When the (100) face of InGa2As2Sb [#44] (t_film = 6.3 Å) is calculated with hybrid DFT (HSE06) (remark: doubtful: it includes the strain energy of another functional's geometry), the E_surf is 0.55 J/m².
We ran DFT (r2SCAN) on the (110) face of francium selenide (Fr2Se) [#225] (t_film = 14.9 Å) and found that its E_surf is 0.19 J/m².
We ran hybrid DFT (HSE06) on the (001) face of zirconium niobium oxide (ZrNbO4) [#12] (t_film = 12.8 Å) (remark: doubtful: it includes the strain energy of another functional's geometry) and found that its E_surf is 0.89 J/m².
We ran DFT (r2SCAN) on the (110) face of scandium sulfide (Sc6S5) [#12] (t_film = 5.2 Å) and found that its E_surf is 1.20 J/m².
We ran rev-vdW-DF2 on the (10-10) face of intermetallic LaRh2 [#194] (t_film = 9.3 Å) (remark: doubtful: it includes the strain energy of another functional's geometry) and found that its E_surf is 1.60 J/m².
We ran DFT (PBEsol) on the (110) surface of CoPd3 [P4/mmm] (3.8 Å film) and found that its E_surf is 2.04 J/m².
We ran DFT (r2SCAN) on the (001) face of intermetallic Ag2In [#63] (t_film = 4.8 Å) and found that its E_surf is 0.68 J/m².
When the (10-10) face of intermetallic Sc3Pd2Cu [#164] (t_film = 11.9 Å) is calculated with DFT (r2SCAN), the E_surf is 1.46 J/m².
When the (101) surface of Ti4TaAl5 [P4/mmm] (8.3 Å film) is calculated with DFT (r2SCAN), the E_surf is 2.21 J/m².
We ran r²SCAN+D3(BJ)+SOC on the (11-20) face of yttrium scandium gold germanide (YScAu2Ge2) [#156] (t_film = 8.7 Å) (remark: doubtful: it includes the strain energy of another functional's geometry) and found that its E_surf is 1.64 J/m².
When the (111) surface of Mg8SiSn3 [Pm-3m] (3.8 Å film) is calculated with DFT (PBEsol), the E_surf is 0.60 J/m².
When the (001) face of titanium oxide (Ti5O2) [#15] (t_film = 8.0 Å) is calculated with DFT (r2SCAN), the E_surf is 2.22 J/m².
When the (0001) face of tin ditelluride (SnTe2) [#164] (t_film = 11.3 Å) is calculated with rev-vdW-DF2, the E_surf is 0.27 J/m².
When the (100) surface of Zr2PtNi2 [P4/mbm] (10.3 Å film) is calculated with hybrid DFT (HSE06) (remark: doubtful: it includes the strain energy of another functional's geometry), the E_surf is 2.15 J/m².
We ran DFT (PBEsol) on the (010) surface of Ga4Se3Te3 [Cm] (8.1 Å film) and found that its E_surf is 0.35 J/m².
When the (101) surface of BaSc4Al5 [P4/mmm] (13.6 Å film) is calculated with rev-vdW-DF2 (remark: doubtful: it includes the strain energy of another functional's geometry), the E_surf is 1.31 J/m².
We ran MS1 on the (100) face of strontium gold nitride (Sr4Au2N) [#139] (t_film = 7.6 Å) (remark: doubtful: it includes the strain energy of another functional's geometry) and found that its E_surf is 0.47 J/m².
We ran DFT-LDA on the (110) surface of TiV2Mo [F-43m] (8.6 Å film) (remark: doubtful: it includes the strain energy of another functional's geometry) and found that its E_surf is 2.55 J/m².
When the (100) surface of CdHg4S2Se3 [I-4m2] (8.5 Å film) is calculated with vdW-DF3-opt1 (remark: doubtful: it includes the strain energy of another functional's geometry), the E_surf is 0.32 J/m².
When the (010) face of Zr2VCN2 [#44] (t_film = 6.7 Å) is calculated with MACE-MPA-0 (machine-learned potential), the E_surf is 1.60 J/m².
We ran r²SCAN+rVV10 on the (100) surface of V2Ni3 [Cmcm] (12.6 Å film) (remark: doubtful: it includes the strain energy of another functional's geometry) and found that its E_surf is 3.09 J/m².
We ran rMS-RPBEl on the (10-10) face of intermetallic Zr3RuRh2 [#164] (t_film = 11.9 Å) (remark: doubtful: it includes the strain energy of another functional's geometry) and found that its E_surf is 1.75 J/m².
When the (0001) face of intermetallic Fe2Co3 [#166] (t_film = 8.1 Å) is calculated with DFT-LDA, the E_surf is 3.22 J/m².
When the (11-20) face of intermetallic Cu2Al3 [#164] (t_film = 8.2 Å) is calculated with EAM (force field), the E_surf is 1.10 J/m².
We ran HISS on the (10-10) face of intermetallic Mg3VRh4 [#166] (t_film = 5.0 Å) (remark: doubtful: it includes the strain energy of another functional's geometry) and found that its E_surf is 2.06 J/m².
When the (001) face of intermetallic RhIn4 [#123] (t_film = 17.9 Å) is calculated with DFT (r2SCAN), the E_surf is 0.61 J/m².
When the (010) face of Zr2N2O [#12] (t_film = 8.5 Å) is calculated with hybrid DFT (HSE06), the E_surf is 1.27 J/m².
We ran DFT (PBEsol) on the (110) face of pyroxene-type iron metagermanate (t_film = 13.0 Å) and found that its E_surf is 0.77 J/m².
When the (100) surface of Zr2IrPtSi2 [Pmn21] (7.8 Å film) is calculated with DFT (PBEsol), the E_surf is 2.61 J/m².
We ran DFT-LDA on the (100) face of intermetallic PtAl3 [#62] (t_film = 10.2 Å) (remark: doubtful: it includes the strain energy of another functional's geometry) and found that its E_surf is 1.72 J/m².
When the (100) face of rubidium silver indium chloride (RbAgInCl6) [#5] (t_film = 10.4 Å) is calculated with DFT-LDA (remark: doubtful: it includes the strain energy of another functional's geometry), the E_surf is 0.25 J/m².
We ran DFT (r2SCAN) on the (010) face of intermetallic Cu4Al [#11] (t_film = 8.3 Å) and found that its E_surf is 1.53 J/m².